Calculations on the Mössbauer signal from 193Ir nuclei in LaIr2Zn2 in P4/mmm, tetragonal with r²SCAN yield an isomer shift against Ir metal (Ir) of 1.31 mm/s.
Calculations on Ca2Au7Al3 in P2/m, monoclinic with r²SCAN yield a permittivity at 633 nm (ε1) of -13 and a permittivity at 633 nm (ε2) of 8.9.
Calculations on H4N2SO2 in Fdd2 with r²SCAN yield a r2SCAN gap without the coupling of 6.13 eV.
With r²SCAN, we obtain for Ti4NiPd in P4/mmm, tetragonal a colour CIELAB (L*) of 82, a colour CIELAB (a*) of -2, a colour CIELAB (b*) of 5 and a colour CIELAB (C*) of 5.